crystal & space group & system & functional & remark & ²⁷Al isotropic hyperfine coupling constant [MHz] & b(²⁷Al) = (A$_{∥}$ − A$_{iso}$)/2 [MHz] \\
\hline
wurtzite aluminum nitride & P6$_{3}$mc, hexagonal & calcium incorporated on the aluminum sublattice next to beryllium incorporated on the aluminum sublattice, charge -1, spin 1/2, about C1 symmetry, nucleus: Al with 4 N at 1.86 to 1.90 Å, 1.9 Å from the atom with the most spin & DD-PBE0 on HSE06 geometries & the isotropic part lacks core polarization & -27.3 & 0.73 \\
α-alumina & - & vacant aluminum site next to gallium incorporated on the aluminum sublattice, charge -2, spin 1/2, about C1 symmetry, nucleus: Al with 6 O at 1.86 to 1.94 Å, 1.89 Å from the atom with the most spin & HSE06 hybrid DFT & the isotropic part lacks core polarization & -19.7 & 1.10 \\